Computed values

Within rev-vdW-DF2//r2SCAN+rVV10, a neutral P atom on N's site in clean AlN(000-1)-(2×2) with Al adatoms (1.00 nm² cell) (remark: r2SCAN+rVV10 missed its lab check) is found to have a segregation energy from the fifth atomic layer to the top atomic layer (a site that bears an adatom) (negative if favourable) of -2.43 eV, a segregation energy from the fifth atomic layer to the top atomic layer (a threefold site) (negative if favourable) of -1.83 eV and a segregation energy from the fifth atomic layer to the third atomic layer (negative if favourable) of -1.52 eV.